DFT results

According to MN15-L, SrPdFeAs2 (space group F222) (+2.4% uniaxial strain along [001]) has a calculated band-gap energy of 0.00 eV.

According to r²SCANh, Hf$_2$SnS$_2$Se$_4$ (space group P3m1) (external pressure of 1 GPa) has a calculated band-gap energy of 1.13 eV.

According to DFT-LDA, Fe2Ir2Co2GaSi (space group P-4m2) has a calculated band-gap energy of 0.00 eV.

At the revTPSS level, Ba$_2$YbTaO$_6$ (space group Fm$\bar{3}$m) (remark: 4f levels left out) shows a calculated band-gap energy of 3.54 eV.

At the HSE level, SrMg$_2$Ti$_2$O$_7$ (space group Cm) shows a calculated band-gap energy of 3.82 eV.

According to HSE, SrBi2O6 (space group P-31m) has a calculated band-gap energy of 2.87 eV. Measurements on it find a band gap of 1.93 eV (PbSb2O6 type).

At the GGA-PBEsol level, Lu2RhCuGe4 (space group Amm2) (-3% uniaxial strain along [010]) shows a calculated band-gap energy of 0.00 eV.

At the HISS level, Zr3Nb3Ir2 (space group Pmm2) (on the lattice of Ti3Nb3Ir2) shows a calculated band-gap energy of 0.00 eV.

According to HSE, RuTeCl (space group C2/m) has a calculated band-gap energy of 0.79 eV.

At the evGW0@r²SCAN level, Ti$_3$Pt$_4$Bi$_4$ (space group I$\bar{4}$2m) shows a calculated band-gap energy of 0.64 eV.

At the TASK level, LaCuF$_6$ (space group R$\bar{3}$m) shows a calculated band-gap energy of 1.36 eV.

At the N12-SX level, Cs3Ag2I (space group P4/mmm) (+3% uniaxial strain along [100]) shows a calculated band-gap energy of 0.40 eV.